r2SCAN predicts that LaPd2GaGe in P4/nmm has a volume-normalized absorption cross section of a small nanosphere in water (400–700 nm) of 27 μm²/μm³ and a volume-normalized absorption cross section of a small nanosphere in water (700–1350 nm) of 6.5 μm²/μm³.

r2SCAN predicts that Y8PdGa2 in C2/m has a volume-normalized absorption cross section of a small nanosphere in water (400–700 nm) of 20 μm²/μm³ and a volume-normalized absorption cross section of a small nanosphere in water (700–1350 nm) of 5.6 μm²/μm³.

r2SCAN predicts that Ti3Pd12Al in P4/mmm has a volume-normalized absorption cross section of a small nanosphere in water (400–700 nm) of 8.6 μm²/μm³ and a volume-normalized absorption cross section of a small nanosphere in water (700–1350 nm) of 1.9 μm²/μm³.

r2SCAN predicts that Pd3ZnB in Cc has a volume-normalized absorption cross section of a small nanosphere in water (400–700 nm) of 18 μm²/μm³ and a volume-normalized absorption cross section of a small nanosphere in water (700–1350 nm) of 5.9 μm²/μm³.

r2SCAN gives NiTi6N3 in P2_1/m a volume-normalized absorption cross section of a small nanosphere in water (400–700 nm) of 15 μm²/μm³ and a volume-normalized absorption cross section of a small nanosphere in water (700–1350 nm) of 5.3 μm²/μm³.

r2SCAN+rVV10 predicts that TaSbSe4 in C2/m has a volume-normalized absorption cross section of a small nanosphere in water (400–700 nm) of 13 μm²/μm³ and a volume-normalized absorption cross section of a small nanosphere in water (700–1350 nm) of 4.1 μm²/μm³.

r2SCAN predicts that Ba2RhGa3 in P6_3/mmc has a volume-normalized absorption cross section of a small nanosphere in water (400–700 nm) of 19 μm²/μm³ and a volume-normalized absorption cross section of a small nanosphere in water (700–1350 nm) of 7.9 μm²/μm³.

r2SCAN gives Zr5Pb3As in P6_3/mcm a volume-normalized absorption cross section of a small nanosphere in water (400–700 nm) of 13 μm²/μm³ and a volume-normalized absorption cross section of a small nanosphere in water (700–1350 nm) of 4.7 μm²/μm³.

r2SCAN predicts that ScNiSn3 in Cmmm has a volume-normalized absorption cross section of a small nanosphere in water (400–700 nm) of 13 μm²/μm³ and a volume-normalized absorption cross section of a small nanosphere in water (700–1350 nm) of 3.7 μm²/μm³.

r2SCAN predicts that Y3CBi in Cmmm has a volume-normalized absorption cross section of a small nanosphere in water (400–700 nm) of 14 μm²/μm³ and a volume-normalized absorption cross section of a small nanosphere in water (700–1350 nm) of 7.8 μm²/μm³.

r2SCAN predicts that Mg3Pt12Sn in P4/mmm has a volume-normalized absorption cross section of a small nanosphere in water (400–700 nm) of 12 μm²/μm³ and a volume-normalized absorption cross section of a small nanosphere in water (700–1350 nm) of 4.2 μm²/μm³.

r2SCAN gives KNb4O5F in P4/mmm a volume-normalized absorption cross section of a small nanosphere in water (400–700 nm) of 15 μm²/μm³ and a volume-normalized absorption cross section of a small nanosphere in water (700–1350 nm) of 3.5 μm²/μm³.